DFT results

PBEsol gives polar orthorhombic (Pca21) ZrO2 with La on 6.25% of the cation sites and Mo on 3.12% of the cation sites (stress-free, one quasi-random Zr29La2MoO64 cell, single domain, axis 1 the long one and 3 along the polarization as counted from fluorite) (remark: not checked against measurements) a piezoelectric coefficient e33 of -1.98 C/m2, a piezoelectric coefficient e31 of -2.34 C/m2, a piezoelectric coefficient e32 of -2.01 C/m2, a piezoelectric coefficient e15 of -0.31 C/m2 and a piezoelectric coefficient e24 of 0.75 C/m2.
r²SCAN gives the (411) twin boundary in rutile TiO2 (remark: not checked against measurements; may depend on the cell's size; a lower structure may exist; the boundary is a wide layer) an interfacial energy of the grain boundary of 1.082 J m⁻² and an excess volume normalized by grain boundary area of 0.43 angstrom.
HSE06 on r²SCAN geometries (VASP) gives vanadium occupying the silicon site at a single Shockley fault with (3,1) stacking on the (0001) plane of hexagonal SiC (space group P63mc) (4H, Zhdanov indices toward the Si-face, defect charge +1, vs. its bulk cubic site on the low-energy side of the polar SF) (remark: not checked against measurements; uncertain by about 0.005 eV from the potential step across the fault) a segregation energy E_seg (negative if favorable) in locally cubic stacking, 0.9 Å from the fault center on the anion-face side of 0.030 eV, a site energy at 1.6 Å from the fault center toward the cation face (hexagonal stacking) of 0.043 eV and a segregation energy E_seg (negative if favorable) in locally cubic stacking, 3.5 Å from the fault center on the anion-face side of 0.007 eV.
DLPNO-CCSD(T)/CBS//B3LYP-D4 plus ωB97M-V/SMD solvation predicts that the aqueous oxidation of the Si-Si bond of SiH3-SiH3 (a cluster model of silicon) by H2O2 with NH3 (multi-step oxidation pathway, 3 extra explicit waters, 1 mol L⁻¹ pre-associated etchant) (remark: this method missed its lab check) has a ΔG of the reactant complex vs. separated reactants (25 °C) of 32.6 kJ/mol, a free energy of the Si–O bond-forming transition state TS1 relative to the isolated reactants at 25 °C of 66.4 kJ/mol, a ΔG(INT) vs. separated reactants (adduct, 25 °C) of 59.3 kJ/mol, a Gibbs energy at 25 °C of the 2nd TS (forming bond Si–O, breaking bonds Si–Si and O–O) minus that of the separated reactants of 81.6 kJ/mol and a product-complex free energy at 25 °C, referenced to the free reactants of -478.5 kJ/mol.
r²SCAN on r²SCAN+rVV10 geometries predicts that a C atom (bonded to 2 H and 2 C) of intact adsorbed Si(nPr)Cl3 on bare (100) face of TiN (surface concentration Γ = 0.86 nm⁻²) (remark: at best metastable, as a reacted form is lower; a bond of the surface opens) has a Bader atomic charge q(C) in the electronic ground state of -0.02 e.
r²SCAN on HSE06 geometries gives Sb on N's site in beta-Si3N4 (space group P63/m) (charge -3, spin 1/2, on the N site with 3 Si at a mean 1.74 Å, about C1 symmetry, nucleus: N with 3 Si at 1.75 to 1.82 Å, 2.75 Å from the atom with the most spin) (remark: this charge is never the stable one) a quadrupolar coupling constant CQ for nitrogen-14 of -2.40 MHz and a net unpaired spin inside the atomic Voronoi polyhedron of 0.093 electrons.
r²SCAN gives a Zn atom (bonded to 4 O; 2.54 Å from the defect) at interstitial H (charge -1; as a hydroxyl; nearest metals Zn at 2.5 Å, Zn at 2.5 Å, Zn at 2.5 Å, Ga at 3.2 Å and Ga at 3.2 Å) in amorphous mixed oxide of indium, gallium and zinc in the atomic proportions 1:2:1 (remark: such values missed their lab check; a learned potential made the glass; metals trap two of the electrons, and in HSE06 such forms are almost never as stable as charge +1; includes a lasting rearrangement of the glass) a C_Q (e²qQ/h) of ⁶⁷Zn of -33.3 MHz and an electric field gradient asymmetry parameter of 0.24.
r²SCAN with HSE06 band edges gives substitutional Mg on the Ga site in CuAu-I Ga0.5Al0.5As (alloy with ordered site occupancies, growth conditions best suited to forming the defect, μ_Mg − μ_Mg(elemental) = -1.28 eV, μ_Ga − μ_Ga(elemental) = -0.85 eV) (remark: not checked against measurements) a defect formation energy at the valence band maximum (q = -1) of 1.23 eV and a formation energy ΔEf with the Fermi level at the center of the bandgap of 0.31 eV.
LAK on r²SCAN geometries gives an In atom (bonded to 5 O; 3.69 Å from the defect) at interstitial H (charge +1; as a hydroxyl; nearest metals Zn at 2.5 Å, Zn at 2.6 Å, In at 2.7 Å, Zn at 2.9 Å and Zn at 3.0 Å) in a-InGaZnO4 model prepared by cooling at 3 K/ps (remark: such values missed their lab check, which had only other elements; a learned potential made the glass) a ¹¹⁵In quadrupole coupling C_Q (eQV_zz/h) of 226 MHz.
DD-PBE0 on r²SCAN+rVV10 geometries predicts that rutile TiO2 with 3 Ga for Ti and 1 interstitial Ga in 16 formula units (lowest arrangement found, stress-free, space group P1) (remark: not checked against measurements; the rutile cell can't hold a distortion that may lower it) has a computed electronic band gap of 3.69 eV.
rev-vdW-DF2 predicts that O absorbed interstitially just beneath the Al3Sc(111) surface with Al/Sc termination (1.1 × 10¹⁴ O atoms/cm², most stable position down to a depth of 2.15 Å) has a vertical offset of O above the highest atoms of the clean substrate of -1.83 angstrom, an O–Al NN distance of 1.85 angstrom, an O–Sc NN distance of 2.10 angstrom and an O Bader charge of -1.69 e.
transition-state theory on optB88-vdW//r²SCAN+rVV10 predicts that the reaction [C6H6N]* + Mo(NtBu)2(NMe2)2 → NMe2* + [C6H6N]Mo(NtBu)2(NMe2) (Mo(NtBu)2(NMe2)2 = bis(tert-butylimido)bis(dimethylamido)molybdenum) at a full inhibitor layer of aniline (bound by aniline + OH* → C6H6N* + H2O; 4.5 per nm²) on amorphous Al2O3 with 7.2 OH/nm² (1.11 nm² slab cell, gas phase at 10 Pa) (remark: not checked against measurements; a higher saddle may lie on the way; a surface atom is drawn up, over an unknown barrier; an inhibitor lifts off the surface, over an unknown barrier; crowded by its periodic images; from a constrained structure, not a true saddle; includes a rearrangement of the surface; one patch of a glass that a learned potential made; the slab has a lower form; the top may be a constrained point on the way into the layer; with estimated vibrations) has an Arrhenius parameter Ea for the rate constant from the adsorbed state at 250 °C of 3.15 eV and a log10[k(250 °C)/s⁻¹] for the adsorbed precursor state reacting of -20.2.